Cs2AgAuCl6 (space group C2221, orthorhombic) by r2SCAN+rVV10 → energy of formation -1.26 eV/atom
CsLuO2 (space group P-3m1, trigonal) by HSE06 → energy of formation -2.60 eV/atom
Th2OCl (space group P-3m1, trigonal) by r2SCAN+rVV10 → energy of formation -2.13 eV/atom
LiLaPtSn (space group P63mc, hexagonal) by PBE → energy of formation -0.79 eV/atom
Cs5LiS3 (space group Pm, monoclinic) by r²SCAN → energy of formation -1.20 eV/atom
Rb3SbSe4 (space group I-43m, cubic) by r2SCAN+rVV10 → energy of formation -1.02 eV/atom
Fe4O3(PO4)2 (space group P-1) by r2SCAN+rVV10 → energy of formation -2.02 eV/atom
B2O3-I (space group P3121) by PBE → energy of formation -2.37 eV/atom; vs experiment: formation enthalpy -1272.8 kJ/mol, or -2.6383 eV/atom (α (hexagonal), single crystal)
ScHf4N5 (space group C2/m) by r²SCAN → energy of formation -1.98 eV/atom
NaV2O5 (space group Pmmn, orthorhombic) by r2SCAN+U → energy of formation -2.42 eV/atom
Tl2CdSnTe4 (space group I-42m, tetragonal) by r²SCAN → energy of formation -0.40 eV/atom
fluorite-type strontium fluoride by PBE → energy of formation -3.93 eV/atom; vs experiment: formation enthalpy -1217.1 kJ/mol (cubic, 298 K)